At the r²SCAN level, a C-on-O substitution complexed with a F-on-O substitution (CO–FO) in monoclinic Ga2O3 (in its lowest form at each charge) (remark: not checked against measurements) shows a defect relaxation volume in charge state +1 at EF = E_VBM of 7.2 Å³, a defect relaxation volume in charge state +1 at EF = E_CBM of 14.4 Å³, a linear strain dependence of the formation energy under in-plane biaxial tension on (001), defect charge +1, Fermi level pinned at the valence band edge of -268 meV/% and a slope of defect formation energy vs. tensile strain, uniaxial stress along [100], charge +1, Fermi level at the valence band edge of -87 meV/%.

According to GGA-PBEsol, the band of the Ge-Si stretch of SiH3 bonded to Ge (2 modes per cell) at the reacting site after the step Si2H6(g) → SiH3* + SiH3* (at the two atoms of one dimer (bare Ge and bare Ge)) on otherwise H-terminated Si(001)-2×1 (2.4 nm² cell) (remark: the product may have lower forms) has an intensity-weighted ⟨ν̃_harm⟩ of 341 1/cm.

According to r2SCAN+rVV10, an isolated slab with 6 metal-atom layers built from bulk ferroelectric Pca21 HfO2 in the (001) orientation (polar axis c, 1×2 cell, with 2 × (OH⁻ added on the positive face and H⁺ added on the negative face), doped with 1 Mg for Hf and 1 O vacancy per 52 Å² cell, dopants in the outermost cation layer at the polarization's positive face) (remark: not checked against measurements) has a solution energy (taking up rock-salt MgO and giving off monoclinic HfO2) of 0.354 eV per Mg.

At the ωB97M-V/C-PCM//B3LYP-D4 level, the aqueous cleavage of the Si-O bond of Si(CH3)3-OSiH3 (a cluster model of a low-k organosilicate) by acetic acid (3 further explicit waters, etchant at 1 mol/L, an alternative to the lowest path found, direct path with no adduct) (remark: this method missed its lab check) shows a Δ‡G at 25 °C (greatest increase from the reactants or any preceding local minimum) of 134.8 kJ/mol.

At the PBE0-D3(BJ)//ωB97X-D3(BJ) level, the reaction LuI3(g) + e⁻ → LuI2⁻(g) + I(g) (remark: not checked against measurements) shows a thermodynamic energy threshold E_thr at 0 K of 1.95 eV.

According to r2SCAN+rVV10, the etch step *CuBr + *Br → CuBr2(g) (the Cu is an adatom, and takes Br from the terrace) on Cu(100) with 3.9 Br per nm² on its terrace (1.01 nm² cell) has a ZPE(TS) − ZPE(IS) of 0.00 eV.

According to PW6B95-D3(BJ) on a saddle from the learned potential OrbMol-v2, the addition RuO4(g) + BH3(g) → RuH(O)3(BH2O)(g) (remark: not checked against measurements; DFT didn't confirm this saddle) has a TS electronic energy relative to the isolated reactants (singlet surface, step 1 of 2) of -41.6 kJ/mol.

According to LAK + Boltzmann transport with a constant mean free path, intermetallic YMgAl in P-62m, No. 189 (r2SCAN structure) (remark: the same calculation in r2SCAN missed its lab check; the mean Hall coefficient's sign depends on the scattering that is assumed; so anisotropic that a polycrystal's value can lie far from the mean) has a normal Hall coefficient at 295 K (low field along a, negative for n-type conduction) of -34.8 ×10⁻¹⁰ m³/C, an ordinary Hall coefficient R0 in the low-field limit (T = 295 K, H ∥ c, negative for electrons) of 20.7 ×10⁻¹⁰ m³/C and an ordinary Hall coefficient R0 in the weak-field limit at 295 K, averaged over directions (negative for electron-like carriers) of -16.3 ×10⁻¹⁰ m³/C.

At the HSE level, wurtzite AlN with Ca on 12.5% of the cation sites and Ti on 12.5% of the cation sites (stress-free, one quasi-random Al36Ca6Ti6N48 cell) (remark: this method missed its lab check) shows a calculated energy gap (counting any defect levels) of 2.5 eV.

According to r²SCAN, GaN in the P63mc structure containing 9.2×10²⁰ cadmium impurities per cubic centimeter on 2.08% of the gallium lattice positions (periodic array of neutral dopants, at the undoped r2SCAN lattice, no spin-orbit coupling) (remark: not checked against measurements) has an energy of the VBM above the Fermi level for the undoped host at the same hole concentration, assuming rigid bands of 0.133 eV and a rigid-band density of states at the Fermi level of the undoped host at the same hole concentration of 1.1e+22 per eV per cm³.

At the HSE06 on r2SCAN geometries level, an O atom (bonded to 1 In, 1 Ga and 2 Zn; 2.92 Å from the defect) at interstitial H (charge +1; as a hydroxyl; nearest metals Ga at 2.5 Å, Zn at 2.6 Å, In at 2.8 Å, In at 2.8 Å and In at 3.0 Å) in amorphous In-Ga-Zn oxide (In:Ga:Zn = 2:2:1) (remark: such values missed their lab check; a learned potential made the glass) shows a ¹⁷O quadrupole coupling C_Q (eQV_zz/h) of 2.29 MHz.

According to PBE0-D3(BJ)//ωB97X-D3(BJ), the gas-phase dissociative electron attachment e⁻ + MoO2(OMe) → MoO2⁻ + OCH3 (remark: not checked against measurements) has a thermodynamic energy threshold E_thr at 0 K of 2.23 eV.

At the optB88-vdW//rev-vdW-DF2 level, BHBr2* → BHBr* + Br* on Mo(110) (remark: the same calculation in rev-vdW-DF2 missed its lab check; the saddle is mainly another motion than the bond's breaking) shows an Ea from the adsorbed reactant of 0.02 eV and a TS energy vs. gas-phase reactant of -2.67 eV.

At the LDA level, Ca-substituted m-phase Hf0.5Zr0.5O2 (P21/c) with a Ca cation fraction of 3.12% and a compensating O-vacancy fraction of 1.56% (clamped to the polar phase's (001) plane at +1% biaxial strain, in its own lowest orientation, one quasi-random Zr16Hf15CaO63 cell) (remark: not checked against measurements) shows a mean strain-clamped static permittivity, electronic plus ionic of 18.8, a strain-clamped static relative permittivity normal to the film, longest cell axis out of plane and unique twofold axis in plane of 15.5, a tr(ε∞)/3 of 5.09, a lowest principal static dielectric constant at constant strain of 15.3, an intermediate principal static dielectric constant at constant strain of 20.2 and a greatest principal value of the static relative permittivity tensor at zero strain change of 20.8.

At the r2SCAN+rVV10 level, the ligand transfer F* + Hacac → acac* + HF, which hands acac to a top Si atom (originally bonded to 3 O and 1 F) on α-cristobalite SiO2(101), θ(F) = 4.9 nm⁻² (1.63 nm² cell) shows a ΔZPE of activation from the adsorbed state of -0.07 eV, a ΔZPE‡ (separated reactants → TS) of -0.03 eV and a zero-point correction to the adsorption energy before reaction of 0.04 eV.

At the ωB97X-D3(BJ) level, AlH(CH3)2 + N2H4 → Al(NH2NH)(CH3)2 + H2 (gas-phase protonolysis) shows a S(TS) − S(separated reactants) at 298 K and 1 bar on the singlet spin surface of -162.6 J/(mol K) and a zero-point energy of the singlet transition state relative to the separated reactants of -3.8 kJ/mol.